DFT results

nitrogen substituting for oxygen at the 180-degree domain wall on (100) in tetragonal PbTiO₃, coherently strained on SrTiO₃, defect in the -1 charge state at (0, 0.5, 0.5) of the non-polar reference cell, areal defect density on the wall 1/65 Å⁻², flat-wall migration
functional: r2SCAN on r2SCAN+rVV10 geometries
remark: not checked against measurements; uncorrected for its images' field, which can attract the wall
barrier for the wall to step through the defect (easier direction): 0.284 eV
barrier for the wall to step through the defect (harder direction): 0.311 eV
highest overall climb for the wall to pass the defect (easier direction): 0.368 eV
highest overall climb for the wall to pass the defect (harder direction): 0.369 eV

missing O atom at the (010) 180° domain wall of ferroelectric orthorhombic Hf₀.₅Zr₀.₅O₂ (space group Pca2₁), sign change of the tetragonal order parameter at a locally Pbca wall, polar sheets in register, layer-by-layer cation order along c, charge +1 defect at (x, y, z) = (0.25, 0.75, 0.25) of the nonpolar parent cell, 3-fold O site, one every 53 Å² of wall, O crosses the metal plane during wall migration
functional: HSE06 on r2SCAN+rVV10 geometries
remark: not checked against measurements; an electronic state is unsure; uncorrected for its images' field, which can attract the wall
barrier for the wall to step through the defect (easier direction): 0.845 eV
barrier for the wall to step through the defect (harder direction): 0.951 eV
highest overall climb for the wall to pass the defect (easier direction): 1.001 eV
highest overall climb for the wall to pass the defect (harder direction): 1.002 eV

missing O atom at the (010) 180° domain wall of ferroelectric orthorhombic HfO₂ (space group Pca2₁), with the tetragonal pattern reversed and the polar layers in register, which is locally Pbca, at +1% biaxial strain across the polar axis, charge +2, defect at (0.25, 0.25, 0.25) of the non-polar parent's cell, 4-fold O site, one defect per 53 Å² of wall, wall moving with oxygen crossing the cation plane
functional: HSE06 on r2SCAN+rVV10 geometries
remark: not checked against measurements; uncorrected for its images' field, which can attract the wall
barrier for the wall to step through the defect (easier direction): 1.435 eV
barrier for the wall to step through the defect (harder direction): 1.460 eV
highest overall climb for the wall to pass the defect (easier direction): 1.514 eV
highest overall climb for the wall to pass the defect (harder direction): 1.517 eV

Sr in place of Zn at the 180° domain wall on (21-30) in wurtzite ZnO, an IDB* with a kink every 2½ cells, whose step moves those kinks, charge 0, one defect per 89 Å² of wall
functional: HSE06 on r2SCAN+rVV10 geometries
remark: not checked against measurements
barrier for the wall to step through the defect (easier direction): 0.394 eV
barrier for the wall to step through the defect (harder direction): 0.407 eV
highest overall climb for the wall to pass the defect (easier direction): 0.665 eV
highest overall climb for the wall to pass the defect (harder direction): 0.684 eV
barrier for the same area of wall without the defect: 0.486 eV

nitrogen substituted on the oxygen site at the 180° domain wall on (010) in ferroelectric Pca2_1 HfO₂, with the tetragonal pattern kept and the polar layers in register, at -1% biaxial strain across the polar axis, charge -1, defect at (0.25, 0.25, 0.25) of the non-polar parent's cell, 4-fold O site, one defect per 53 Å² of wall, wall moving with oxygen staying in its cation tetrahedron
functional: r2SCAN+rVV10
remark: not checked against measurements; uncorrected for its images' field, which can attract the wall
barrier for the wall to step through the defect (easier direction): 0.217 eV
barrier for the wall to step through the defect (harder direction): 0.434 eV
highest overall climb for the wall to pass the defect (easier direction): 0.439 eV
highest overall climb for the wall to pass the defect (harder direction): 0.445 eV

Si on the Hf sublattice paired with a missing O atom at the 180° ferroelectric domain wall on (010) in polar orthorhombic (Pca2₁) Hf₀.₅Zr₀.₅O₂, wall: locally Pbca with tetragonal pattern reversed and polar layers in register, cation order: alternating planes along c, charge: 0, defect positions: (0, 0, 0) and (0.25, -0.25, -0.25) in nonpolar parent cell, site: O (CN 3), wall area per complex: 53 Å², wall motion: O crosses cation plane
functional: HSE06 on r2SCAN+rVV10 geometries
remark: not checked against measurements; the defect partly reverses its neighbours; a lower path may be missing; an upper bound
barrier for the wall to step through the defect (easier direction): 0.384 eV
barrier for the wall to step through the defect (harder direction): 0.886 eV
highest overall climb for the wall to pass the defect (easier direction): 1.757 eV
highest overall climb for the wall to pass the defect (harder direction): 1.836 eV

wurtzite GaN with Be replacing Ga at the 180° domain wall on (10-10), IDB*-type inversion domain wall (zigzag), defect in the -1 charge state, areal defect density 1/99 Å⁻², flat-wall migration
functional: PBEsol on r2SCAN+rVV10 geometries
remark: not checked against measurements; uncorrected for its images' field, which can attract the wall
barrier for the wall to step through the defect (easier direction): 3.131 eV
barrier for the wall to step through the defect (harder direction): 3.247 eV
highest overall climb for the wall to pass the defect (easier direction): 3.436 eV
highest overall climb for the wall to pass the defect (harder direction): 3.436 eV

wurtzite GaN with Lu replacing Ga at the 180° domain wall on (21-30), kinked IDB*, kink spacing 2½ cells, migrating by kink motion, charge state 0, one defect per 87 Å² of wall
functional: HSE06 on r2SCAN+rVV10 geometries
remark: not checked against measurements
barrier for the wall to step through the defect (easier direction): 0.893 eV
barrier for the wall to step through the defect (harder direction): 0.905 eV
highest overall climb for the wall to pass the defect (easier direction): 1.237 eV
highest overall climb for the wall to pass the defect (harder direction): 1.307 eV
barrier for the same area of wall without the defect: 1.137 eV